Simulation summary

CaRuO3 in Cmcm was studied in DFT-PBEsol, where its density of states within about 0.4 eV of the Fermi level equals 0.692 states/eV per atom.
A sheet of NiPSe3 in C2/m (2 layers) was studied in GAM (remark: not the ground state), where its work function equals 4.93 eV.
Within DFT-PBEsol, the niobium molybdenum germanide NbMoGe₄ in C2/m is found to have a formation energy of -0.31 eV per atom.
Within DFT (LDA), the point defect N_{O} in MoOBr₄ in I4 (on 1 of 5 sublattice sites) (remark: doubtful: it includes the strain energy of another functional's geometry) is found to have a substitution energy of 3.31 eV.
the tantalum palladium telluride TaPdTe₂ in P2₁/c was studied in rVV10 (remark: without LO-TO splitting), where its highest zone-center phonon frequency equals 223 cm⁻¹.
Within DFT-PBEsol, the point defect Mg_{Pt}[0] (next to 5 Mg and 4 Zr) in Mg-Zr-Pt compound Mg₃ZrPt₂ in Pmc2₁ (supercell of 24 atoms) is found to have a density of states within about 0.4 eV of the Fermi level of 0.527 states/eV per atom.
Within DFT (LDA), the (001) surface of Ta2WGe3Si3 in C2 (19.8 Å film) is found to have a work function of 4.46 eV.
Within HSE06+D3, PtGeS₄ in P2/m is found to have a volume of 19.5 Å³ per atom.